DFT results

evGW0@r2SCAN run on CdIn2SiAs4 (space group I-42m, no. 121) finished: calculated band gap = 1.0 eV
PBEsol run on Ti4ZnN2 (space group Cmcm, no. 63), V_Ti⁰ (3-fold site), 42-atom host supercell, chemical potentials taken from the elemental phases finished: E_form = 3.4 eV
MACE-MPA-0 (machine-learned potential) run on Ag2RhBr6 (space group P-31m, no. 162), atomically thin sheet, 1 ML (remark: doubtful: it includes the strain energy of another functional's geometry) finished: ΔH_f = -0.5 eV per atom
r2SCAN run on Pu2TaRh9 (space group P-3m1, no. 164), (0001)-oriented surface, 20.4 Å thick finished: calculated band gap = 0.0 eV